{"compound": "P-31m InSiTe3(0001) on P-3m1 TiS2(0001)", "method": "r²SCAN+rVV10", "work per unit area to separate the interface into two free surfaces [J/m²]": 0.299, "minimum distance across the interface d_min [angstrom]": 3.49, "interfacial dipole [eV]": -0.959}
{"compound": "tetragonal lead titanate (100) covered by CdZnTe2(001) [zincblende (100)]", "method": "r²SCAN+rVV10", "work per unit area to separate the interface into two free surfaces [J/m²]": 0.632, "minimum distance across the interface d_min [angstrom]": 2.05, "interfacial dipole [eV]": 1.07}
{"compound": "hexagonal cadmium selenide (0001)B covered by SrCaSn(001), lattice match 2", "method": "r²SCAN+rVV10", "work per unit area to separate the interface into two free surfaces [J/m²]": 1.33, "minimum distance across the interface d_min [angstrom]": 2.88, "interfacial dipole [eV]": -1.23}
{"compound": "cubic tantalum nitride (100) covered by aluminum diboride (10-12)", "method": "r²SCAN+rVV10", "work per unit area to separate the interface into two free surfaces [J/m²]": 2.95, "minimum distance across the interface d_min [angstrom]": 2.27, "Φ(AlB2) − Φ(TaN) [eV]": 2.06}
{"compound": "cubic lanthanum aluminate (100) covered by tantalum(100), lattice match 2", "method": "r²SCAN+rVV10", "remark": "this method failed a lab check: work of separation", "work per unit area to separate the interface into two free surfaces [J/m²]": 2.18}
{"compound": "R-3c ScBO3(10-11) on P2/c ScNbO4(010)", "method": "r²SCAN+rVV10", "work per unit area to separate the interface into two free surfaces [J/m²]": 1.35, "minimum distance across the interface d_min [angstrom]": 2.00, "interfacial dipole [eV]": -0.267}
{"compound": "rhenium(0001) on W-terminated tungsten carbide (0001)", "method": "r²SCAN+rVV10", "reversible work per unit area to separate the interface into two free surfaces [J/m²]": 5.76, "work of adhesion (capped at twice the metal surface energy) [J/m²]": 5.76, "contact angle [°]": 37.1, "equilibrium interface separation deq [angstrom]": 2.31}
{"compound": "dysprosium dihydride (110) covered by pentaniobium trisilicide (110)", "method": "r²SCAN+rVV10", "work per unit area to separate the interface into two free surfaces [J/m²]": 2.28, "minimum distance across the interface d_min [angstrom]": 1.95, "Φ(Nb5Si3) − Φ(DyH2) [eV]": 2.21}
{"compound": "trigonal silica(01-11) covered by indium arsenide (110)", "method": "r²SCAN+rVV10", "work per unit area to separate the interface into two free surfaces [J/m²]": 0.361, "minimum distance across the interface d_min [angstrom]": 1.81, "interfacial dipole [eV]": -0.544}
{"compound": "tantalum diboride (0001) covered by Zr2Ni(110)", "method": "r²SCAN+rVV10", "work per unit area to separate the interface into two free surfaces [J/m²]": 6.29, "minimum distance across the interface d_min [angstrom]": 2.44, "Φ(Zr2Ni) − Φ(TaB2) [eV]": -2.79}
{"compound": "titanium hydride (101) covered by tin(100)", "method": "r²SCAN+rVV10", "work per unit area to separate the interface into two free surfaces [J/m²]": 1.24, "minimum distance across the interface d_min [angstrom]": 2.53, "Φ(Sn) − Φ(TiH2) [eV]": -0.0126}
{"compound": "Co2MnSn(111) covered by Nb3Pt(111)", "method": "r²SCAN+rVV10", "work per unit area to separate the interface into two free surfaces [J/m²]": 5.91, "minimum distance across the interface d_min [angstrom]": 2.43, "Φ(Nb3Pt) − Φ(Co2MnSn) [eV]": -0.206}